formula; system; functional; result
K2NiF4-type Ba2ZrO4; under biaxial strain of -4.5% in the (001) plane, other dimensions fixed; r²SCAN; "energy relative to the unstrained cell 72.22 meV/atom; mean in-plane stress, positive in tension -17.23 GPa"
wurtzite boron nitride; under +2.25% shear between [11-20] and [1-100]; PET-OMat-S (machine-learned potential); "energy relative to the unstrained cell 3.538 meV/atom; shear stress 8.535 GPa"